First-principles data

With ωB97M-V//ωB97X-D3(BJ), we obtain for the gas-phase dissociative electron attachment e⁻ + Si(vinyl)Cl2 → Si(vinyl)Cl + Cl⁻ (remark: not checked against measurements) a 0 K thermochemical limit for the reaction of -0.47 eV.
With B2GP-PLYP-D3(BJ)//ωB97X-D3(BJ), we obtain for Rh(PF3)2⁺ formation from gas-phase RhCl(PF3)2 (e⁻ + RhCl(PF3)2 → Rh(PF3)2⁺ + Cl + 2e⁻) (remark: not checked against measurements) a 0 K thermochemical limit for the reaction of 11.26 eV.